DFT results

* a-SiO$_2$ (4.1 OH/nm²), reaction O-H* + MoCl5 → O-MoCl4* + HCl at a full inhibitor layer of trimethoxy(propyl)silane (bound by Si(nPr)(OMe)3 + H* → SiC5H13O2* + CH4O; 2.8 per nm²), 1.45 nm² periodic slab, gas held at 10 Pa: transition-state theory on rev-vdW-DF2//r²SCAN+rVV10 (remark: not checked against measurements; a higher saddle may lie on the way; one patch of a glass that a learned potential made; the slab has a lower form; with estimated vibrations) common logarithm of the forward reaction rate coefficient (per second, from the adsorbed state) at 400 °C -11.0